| Formula | System | Method | Remark | Result |
|---|---|---|---|---|
| amorphous phase of In-Ga-Zn-O with 2:1:3 cation stoichiometry | without defects | r²SCAN with semicore states | such values missed their lab check, which had only other elements; a learned potential made the glass | average absolute indium-115 quadrupole coupling constant C_Q (mean of 7 quenched samples) 219 MHz; mean absolute C_Q(¹¹⁵In), min. of 7 quenched samples 198 MHz; mean ¹¹⁵In NQCC magnitude (C_Q, highest of 7 quenched configurations) 244 MHz; 1σ dispersion of the mean absolute C_Q(¹¹⁵In) over 7 quenched samples 15 MHz |
| amorphous indium gallium oxide with an atomic In:Ga ratio of 2:1 | 48 In atoms, pristine, quenched model 7 | LAK on r²SCAN geometries | such values missed their lab check, which had only other elements; a learned potential made the glass | average magnitude of the ¹¹⁵In quadrupole coupling constant C_Q over all In atoms 204 MHz; mean absolute value of C_Q (e²qQ/h) for ¹¹⁵In in the 13 InO5 polyhedra 198 MHz; mean absolute value of C_Q (e²qQ/h) for ¹¹⁵In in the 32 InO6 polyhedra 211 MHz |